DFT results

Crystal  Case  Theory  Remark  Result
β-Si₃N₄(0001) surface with 6.0 NH₂ and 6.0 NH groups per nm²  etch step (*N)2(*NH)SiF + HF(g) + NH3(g) → (*N)2SiF2···*NH2 + NH3(g) (HF adding across the Si-N back bond (to *NH), with NH3 as the proton's relay), 1.50 nm² cell  transition-state theory on rev-vdW-DF2//r²SCAN+rVV10  r2SCAN+rVV10 missed its lab check on barriers  log10 of the rate constant of crossing the barrier in s⁻¹ (from the adsorbed state, 25 °C) -13.2; log10 of the rate constant of crossing the barrier in s⁻¹ (from the adsorbed state, 250 °C) -2.5; log10 of the rate constant of crossing the barrier in s⁻¹ (from the adsorbed state, 600 °C) 3.1
otherwise H-covered Si(001)-2×1  reaction SiCl4(g) → SiCl3* + Cl* (dissociative adsorption) at neighbouring atoms of two dimers in one row (bare Si and bare Si), 2.36 nm² cell  transition-state theory on rev-vdW-DF2//r²SCAN+rVV10  r2SCAN+rVV10 missed its lab check on barriers  log10 of the rate constant of crossing the barrier in s⁻¹ (from the adsorbed state, 800 °C) 11.4; log10 of the rate constant of crossing the barrier in s⁻¹ (from the adsorbed state, 1000 °C) 11.5
otherwise clean GaSb(110)  reaction Ga(C2H5)2* → GaC2H5* + H* + C2H4(g) (β-hydride elimination; the group's β H atom goes to a surface Ga atom that is three or more bonds from its site) at two bonded surface atoms (Ga-H and Sb-Ga(C2H5)2), 1.58 nm² cell  transition-state theory on RPBE//r²SCAN+rVV10  not checked against measurements  log10 of the rate constant of crossing the barrier in s⁻¹ (400 °C) 3.0; log10 of the rate constant of crossing the barrier in s⁻¹ (550 °C) 4.8; log10 of the rate constant of crossing the barrier in s⁻¹ (700 °C) 6.1
monoclinic HfO₂(-111) with hydroxyl coverages of 2.3 OH/nm² (terminal) and 2.3 OH/nm² (bridging)  reaction O-H* + Mn(EtCp)2 → O-Mn(EtCp)* + EtCpH (first ligand exchange), 1.31 nm² cell  transition-state theory on r²SCAN+rVV10  this method missed its lab check on barriers; a lower path may exist; crowded by its periodic images  log10 of the rate constant of crossing the barrier in s⁻¹ (from the adsorbed state, 100 °C) 7.1; log10 of the rate constant of crossing the barrier in s⁻¹ (from the adsorbed state, 200 °C) 8.4; log10 of the rate constant of crossing the barrier in s⁻¹ (from the adsorbed state, 300 °C) 9.2; log10 of the rate constant of crossing the barrier in s⁻¹ (from the adsorbed state, 400 °C) 9.8